Calculations on an O atom (bonded to 1 Si at 1.64 Å and 2 Hf at 2.08 to 2.35 Å; at the interface) in a stack of monoclinic HfO2(001) on amorphous SiO2 with DFT-HSE06 (remark: one small model of the interface) yield a ground-state O partial charge from intrinsic atomic orbitals of -0.86 e.
With DFT-HSE06, we obtain for an O atom (bonded to 2 Si at 1.62 to 1.69 Å with an angle of 140°; 3.4 Å from the defect's centre; 1.0 Å into the amorphous SiO2 from the Si/SiO2 interface at the channel's upper face) at a Si dangling bond (backed by three Si) (charge -1; 0.2 Å into the Si from the Si/SiO2 interface at the channel's upper face) in a stack of HfO2/SiO2/(001) Si heterostructure (remark: one small model of the interface) a ground-state O partial charge from intrinsic atomic orbitals of -0.91 e.
Calculations on an O atom (bonded to 1 H at 0.97 Å, 1 Hf at 2.08 Å and 1 Zr at 2.20 Å; bonded to the added H; 3.2 Å into the orthorhombic Hf0.5Zr0.5O2 from the interface) at interstitial H (charge +1; 2.2 Å into the orthorhombic Hf0.5Zr0.5O2 from the interface) in a stack of o-phase Hf0.5Zr0.5O2(100) on an amorphous SiO2 layer with DFT-HSE06 (remark: one small model of the interface; the alloy is an ordered stand-in) yield a ground-state O partial charge from intrinsic atomic orbitals of -0.76 e.
With DFT-HSE06, we obtain for an O atom (bonded to 2 Si at 1.59 to 1.60 Å with an angle of 164°; 6.0 Å into the amorphous SiO2 from the interface) in a stack of SiO2 on (111) silicon (remark: one small model of the interface) a ground-state O partial charge from intrinsic atomic orbitals of -0.92 e.
Calculations on an O atom (bonded to 4 Al at 1.82 to 2.03 Å; 2.8 Å into the amorphous Al2O3 from the interface) in a stack of Al2O3 on (110) In0.5Ga0.5As with DFT-HSE06 (remark: one small model of the interface; the alloy is an ordered stand-in) yield a ground-state O partial charge from intrinsic atomic orbitals of -0.87 e.
With DFT-HSE06, we obtain for an O atom (bonded to 3 Zn at 1.92 to 2.22 Å and 1 Hf at 2.17 Å; 3.3 Å from the defect's centre; 1.2 Å into the amorphous InGaZn4O7 from the interface) at an O vacancy with added 2 H (charge +2; 0.1 Å into the amorphous InGaZn4O7 from the interface) in a stack of amorphous HfO2 on amorphous InGaZn4O7 (remark: one small model of the interface; includes a wider rearrangement of the stack) a ground-state O partial charge from intrinsic atomic orbitals of -1.21 e.
Calculations on an O atom (bonded to 1 Si at 1.59 Å and 1 Zr at 2.07 Å with an angle of 127°; 0.5 Å into the amorphous ZrO2 from the interface) in a stack of ZrO2 on SiO2 (both amorphous) with DFT-HSE06 (remark: one small model of the interface) yield a ground-state O partial charge from intrinsic atomic orbitals of -0.91 e.
With DFT-HSE06, we obtain for an O atom (bonded to 1 H at 0.98 Å and 3 In at 2.11 to 2.34 Å; bonded to the added H; 2.3 Å into the amorphous In2O3 from the interface) at an O vacancy with added NH (charge +4; 1.3 Å into the amorphous In2O3 from the interface) in a stack of amorphous HfO2 on amorphous In2O3 (remark: one small model of the interface; includes a wider rearrangement of the stack; atoms move off their sites; the passivant doesn't stay bonded at the defect) a ground-state O partial charge from intrinsic atomic orbitals of -0.74 e.
With DFT-HSE06, we obtain for an O atom (bonded to 2 Zr at 2.03 to 2.09 Å and 1 Hf at 2.12 Å; 4.1 Å into the amorphous Hf0.5Zr0.5O2 from the SiO2/Hf0.5Zr0.5O2 interface nearest the channel's upper face) in a stack of Hf0.5Zr0.5O2/SiO2 on Si(001) (remark: one small model of the interface) a ground-state O partial charge from intrinsic atomic orbitals of -0.77 e.
With DFT-HSE06, we obtain for an O atom (bonded to 1 Al at 1.80 Å, 1 Ga at 1.87 Å and 1 In at 2.20 Å; 0.2 Å into the amorphous Al2O3 from the interface) in a stack of Al2O3 on In3GaZn2O8 (both amorphous) (remark: one small model of the interface) a ground-state O partial charge from intrinsic atomic orbitals of -0.83 e.
Calculations on an O atom (bonded to 3 Al at 1.72 to 1.86 Å; 5.9 Å into the amorphous Al2O3 from the interface) in a stack of Al2O3-covered, arsenic-terminated GaAs(001) with DFT-HSE06 (remark: one small model of the interface) yield a ground-state O partial charge from intrinsic atomic orbitals of -0.90 e.
Calculations on an O atom (bonded to 3 Al at 1.80 to 1.89 Å; 4.8 Å into the amorphous Al2O3 from the interface) in a stack of Al2O3 on InGa3Zn2O8 (both amorphous) with DFT-HSE06 (remark: one small model of the interface) yield a ground-state O partial charge from intrinsic atomic orbitals of -0.88 e.